DFT results

Task: estimate the HSE06 + transition-state theory with r²SCAN prefactors result for interstitial H in amorphous In-Ga-Zn oxide (In:Ga:Zn = 2:1:3) (remark: a learned potential made the glass; the activation energy is too high, to judge by measurements).
Answer: SD over samples of the activation energy for defect diffusion (charge +1, 100–400 °C) 0.15 eV